Simulation summary

Calculations on tetragonal Al2AsSb (space group P-4m2) (+2% equibiaxial strain in (001)) with GW (G₀W₀@PBE) yield a theoretical minimum direct band gap of 1.250 eV.
With rSCAN, we obtain for trigonal CdMgSSe (space group P3m1) a theoretical minimum direct band gap of 2.226 eV.
Calculations on cubic ClNaO4 with GW (G₀W₀@PBE) yield a theoretical minimum direct band gap of 7.680 eV.
Calculations on rhombohedral AlBNP (space group R3m) (sheared by +4.5% between the [1-100] and [0001] axes) with LDA yield a theoretical minimum direct band gap of 1.641 eV.